Computed values

InNi4Nd (F-43m), (100) slab
functional: RPBE
remark: on (100), with the saddle 0.02 eV below the gas
DFT-RPBE CO dissociation barrier starting from the gas-phase molecule: 0.00 eV

InNi4Tb (F-43m), (100) slab
functional: RPBE
remark: on (100), nearest to Ni
DFT-RPBE CO dissociation barrier starting from the gas-phase molecule: 0.10 eV
DFT-RPBE CO dissociation barrier relative to the adsorbed molecule: 1.74 eV
CO dissociation TS energy (RPBE): 0.10 eV
RPBE dissociative adsorption energy of CO (adjacent fragments): -0.92 eV